At the r²SCAN level, Zn2Cu (P4/nmm) (on the lattice of Ag2Cu) shows a calculated energy gap of 0.0 eV.
At the revTPSS level, In<sub>3</sub>Al<sub>2</sub>GaSb<sub>6</sub> (P31m) (under biaxial strain of -0.75% in the (0001) plane) shows a calculated energy gap of 0.3 eV.